At the r²SCAN level, the substitutionally Ge-doped Σ5 (310)[001] symmetric tilt GB in fcc Cu (areal density of 1 Ge per 0.20 nm² of interface, extension normal to the interface at 0 K, in-plane cell vectors frozen, 40-site bicrystal, minimum width 3.6 Å, interfaces 12 Å apart, strain relative to the Ge-free bicrystal length, tensile stress positive) (remark: not fully relaxed) shows a normal stress at 14.25% elongation of 9.4 GPa, a normal stress at 15% elongation of 9.1 GPa, a normal stress at 18% elongation of 9.0 GPa and a normal stress at 21% elongation of 9.4 GPa.